Calculated properties

Cs3NO4 [P-43m] / r2SCAN / net magnetic moment μ: 0.00 μB per atom
ThCo2B2 [I4/mmm] / PBE / net magnetic moment μ: 0.00 μB per atom